Simulation summary

r2SCAN on HSE06 geometries gives Cr_Hf in monoclinic HfO2 (charge -2, spin 2, about C1 symmetry, nucleus: O with 2 Hf at 1.95 to 1.96 Å, 2.61 Å from the atom with the most spin) a ¹⁷O quadrupolar coupling constant CQ of 0.98 MHz and an atomic spin population (Voronoi partitioning) of 0.027 electrons.